Calculated properties

1. bare Cu(110), reaction WCl5 → WCl4* + Cl* (dissociative adsorption), 1.08 nm² cell: r2SCAN+rVV10 transition-state interatomic distance of the W–Cl bond broken in the reaction 3.19 Å, lower bound on the imaginary frequency of the transition state 36 1/cm